compound & symmetry & case & theory & remark & defect formation energy of the +5 charge state for E$_{F}$ at the valence band edge [eV] \\
\hline
Al$_{7}$BN$_{8}$ & Cm & Si incorporated on the N sublattice (SiN), chemically ordered alloy, host site 2a with 1 B/3 Al coordination, d$_{avg}$ = 1.83 Å, in the growth limit that most favors the defect, μ_Si = 0 eV and μ_N = -2.69 eV vs. the elements & r2SCAN with HSE06 band edges & an unsure finite-size correction; the host itself is unstable; the chemical potentials are unsure; not checked against measurements & -6.21 \\